a free-standing (100) film of 6 cation layers cut from polar orthorhombic (Pca21) HfO2, polar axis c, 1×2 cell, bare, doped with 1 La for Hf and 1 F for O per 51 Å² cell, dopants in the middle layers | LDA on r2SCAN+rVV10 geometries (remark: not checked against measurements) | solution energy (taking up hexagonal La2O3 and HF and giving off monoclinic HfO2 and H2O) -0.308 eV per La | magnitude of the change on doping in the vacuum-level step 0.11 eV
free-standing rutile (P42/mnm) GeO2(110) slab with 6 cation layers, 2×1 cell, bare, 2 La on Ge sites and 1 O vacancy per 36 Å² cell, dopants in the middle layers | r2SCAN on r2SCAN+rVV10 geometries (remark: not checked against measurements) | solution energy (taking up hexagonal La2O3 and giving off rutile GeO2) 0.545 eV per La | magnitude of the change on doping in the vacuum-level step 1.76 eV
a free-standing (10-10) film of 6 cation layers cut from wurtzite (P63mc) AlN, 3×2 cell, bare, doped with 1 La for Al per 92 Å² cell, dopants in the outermost cation layer | LDA on r2SCAN+rVV10 geometries (remark: not checked against measurements) | solution energy (taking up rock-salt LaN and giving off wurtzite AlN) -1.253 eV per La | change on doping in the vacuum-level step (face near the dopants minus far face) -1.04 eV
slab model of the orthorhombic Pca21 Hf0.5Zr0.5O2 (001) surface (free-standing, 6 cation layers), c polar axis, Hf and Zr ordered in alternate planes, 1×2 lateral cell, 2 pairs of OH⁻ (positive face) and H⁺ (negative face), 2 La at Hf sites plus 1 O vacancy per 53 Å² cell, dopants in the innermost layers | one-shot HSE06 on r2SCAN+rVV10 orbitals and geometries (remark: not checked against measurements; includes a rearrangement of a face) | solution energy (taking up hexagonal La2O3 and giving off monoclinic HfO2) 0.061 eV per La